Calculated properties

With r2SCAN, we obtain for Ca2IrPd3Si4 (space group P-4m2) a width of hyperbolic range of 0.00 eV and a mean interband ε2 from 800 to 2500 nm of 36.

With r2SCAN, we obtain for Ba2InZrO6 (space group P4/mmm) a width of hyperbolic range of 0.00 eV and a mean interband ε2 from 800 to 2500 nm of 3.2.

Calculations on LaPd6B (space group R-3m) with r2SCAN yield a width of hyperbolic range of 0.00 eV and a mean interband ε2 from 800 to 2500 nm of 27.

Calculations on NiIrSe4 (space group P2/m) with r²SCAN+rVV10 yield a width of hyperbolic range of 0.00 eV and a mean interband ε2 from 800 to 2500 nm of 32.

With r2SCAN, we obtain for ZrAu8 (space group I4/mmm) a width of hyperbolic range of 0.00 eV and a mean interband ε2 from 800 to 2500 nm of 48.

Calculations on Sr2MgPt4Ga3 (space group P-4m2) with r2SCAN yield a width of hyperbolic range of 0.00 eV and a mean interband ε2 from 800 to 2500 nm of 45.

Calculations on Nb2W3Mo6 (space group C2/m) with r2SCAN yield a width of hyperbolic range of 0.00 eV and a mean interband ε2 from 800 to 2500 nm of 37.

With r2SCAN, we obtain for SrCu3Zn (space group Imma) a width of hyperbolic range of 0.00 eV and a mean interband ε2 from 800 to 2500 nm of 38.

Calculations on LaPd3Ge (space group Cmcm) with r2SCAN yield a width of hyperbolic range of 0.00 eV and a mean interband ε2 from 800 to 2500 nm of 30.

With r2SCAN, we obtain for CaNi3B2 (space group P6/mmm) a width of hyperbolic range of 0.00 eV and a mean interband ε2 from 800 to 2500 nm of 32.

Calculations on CuSc5Se4 (space group I4/m) with r2SCAN yield a width of hyperbolic range of 0.00 eV and a mean interband ε2 from 800 to 2500 nm of 27.

With r2SCAN, we obtain for YPdZn (space group C2/m) a width of hyperbolic range of 0.00 eV and a mean interband ε2 from 800 to 2500 nm of 41.

Calculations on La2NiAg3 (space group Pmm2) with r2SCAN yield a width of hyperbolic range of 0.00 eV and a mean interband ε2 from 800 to 2500 nm of 38.

Calculations on Zr6Sn2O (space group P4/mnc) with r2SCAN yield a width of hyperbolic range of 0.00 eV and a mean interband ε2 from 800 to 2500 nm of 44.

Calculations on La4AuGaN (space group Cmcm) with r2SCAN yield a width of hyperbolic range of 0.00 eV and a mean interband ε2 from 800 to 2500 nm of 27.

With r2SCAN, we obtain for Sc3PdS (space group Cmcm) a width of hyperbolic range of 0.00 eV and a mean interband ε2 from 800 to 2500 nm of 33.